First-principles data

Pt₂In₂O₇ in Fd3̄m / r2SCAN / strongest infrared line 678 cm-1 / strongest infrared line's intensity 2621 km/mol / total infrared intensity 5283 km/mol / highest polar longitudinal frequency 723 cm-1
BaMgP2O7 in P21/c, holes / HSE06 + spin-orbit coupling (remark: The holes are so heavy that they may hop rather than move in bands, which the calculation assumes) / Seebeck coefficient at 900 K (doping 1e+18 per cm³) 840 μV/K / Seebeck coefficient at 900 K (doping 1e+19 per cm³) 642 μV/K / Seebeck coefficient at 900 K (doping 1e+20 per cm³) 443 μV/K / Seebeck coefficient at 900 K (doping 1e+21 per cm³) 246 μV/K
low-temperature argyrodite Li₆AsS₅I / r2SCAN (remark: signs depend on the cell's orientation) / ions' part of the Pockels coefficient (r33) 1.49 pm/V / ions' part of the Pockels coefficient (r13) -1.16 pm/V / ions' part of the Pockels coefficient (r21) 1.00 pm/V / ions' part of the Pockels coefficient (r11) -1.13 pm/V / ions' part of the Pockels coefficient (r51) -0.52 pm/V / ions' part of the Pockels coefficient (r62) 0.35 pm/V
Ca2NAt in R-3m / r2SCAN / rms displacement at 298 K (Ca, c) 0.092 Å / rms displacement at 298 K (Ca, perpendicular to c) 0.097 Å / rms displacement at 298 K (N, c) 0.100 Å / rms displacement at 298 K (N, perpendicular to c) 0.095 Å / rms displacement at 298 K (At, c) 0.118 Å / rms displacement at 298 K (At, perpendicular to c) 0.091 Å